At the r2SCAN+rVV10 level, an AuSn(10-10) (P6₃/mmc)/MgBe₂N₂(10-11) (P-3m1) junction shows a shortest distance across of 2.46 Å and an interface dipole of 1.25 eV.
At the r2SCAN+rVV10 level, the ZnGeAs₂(110) (I-42d)/InGaP₂(112) (P-4m2) [zincblende (110)] heterojunction, lattice match 2 (remark: not checked against measurements) shows a valence offset (film less substrate) of 0.43 eV and a conduction offset (film less substrate) of -0.36 eV.
According to r²SCAN, Ca5Si3 on Si(001), with segregated Pd has an interface energy of 0.09 J/m².
According to r2SCAN+rVV10, a TiC(100) (Fm-3m)/InP(100) (F-43m) junction has a shortest distance across of 1.77 Å and an interface dipole of -0.73 eV.
According to r2SCAN+rVV10, Fm-3m Fe3Si(110) on P-42m AgIn5Se8(001) (remark: this method failed a lab check: work of separation) has a work of separation of 1.44 J/m².
At the r2SCAN+rVV10 level, a Dy(10-10) (P6₃/mmc)/KAlF₄(001) (P4/mbm) junction shows a shortest distance across of 2.11 Å and an interface dipole of 3.30 eV.
According to r2SCAN with HSE06 band edges, the In/Ge(001) interface has an electron barrier of 0.75 eV and a hole barrier of -0.10 eV. As measured, In on Ge has a Schottky barrier for electrons of 0.64 eV (300 K, n-type; average where reported values spread).
At the r2SCAN+rVV10 level, a PbI₂/SiH heterobilayer shows a binding energy of 6.61 meV/Å², a spacing of 2.899 Å and an interface dipole of -0.012 eV.